Computed values

When an As dangling bond (backed by two Ga and one As) with added F near the interface of Al2O3 on As-terminated GaAs(001) (bottom As-terminated (001) GaAs/Al2O3 interface #2, site 1.2 Å into GaAs) is calculated with HISS (remark: one site in one model; a metastable level in HSE06; a lower structure may be missing; the passivant doesn't stay bonded at the defect; the defect moves or rebonds away from this site; its depth differs with its charge; the same calculation in HSE06 missed its lab check), the thermodynamic charge-state transition energy (-1/-2) from the valence band top of GaAs is 0.03 eV.